r2SCAN+rVV10 run on Cd4RbAs3 (R-3m) finished: solar absorptance αs (opaque) = 63 %, visible light transmission (VLT) through a 10 nm film = 48 %, width of the photon-energy range with hyperbolic dispersion = 0.00 eV, average interband contribution to Im(ε) in the 800–2500 nm range = 3.6
DFT (r2SCAN) run on Pd3NiLa2As4 (P-4m2) finished: colour parameter L* = 73, CIELAB a* = -1, b* coordinate in CIELAB colour space = 0.00, CIELAB chroma C* = 1
DFT (r2SCAN) run on CrPd14Cu (P4/mmm) finished: mean Bader effective charge QB of Cr = 1.06 e, mean Bader effective charge QB of Pd = -0.10 e, mean Bader effective charge QB of Cu = 0.31 e
DFT (r2SCAN) run on RuFeTaTi (F-43m) finished: E_form = -0.38 eV/atom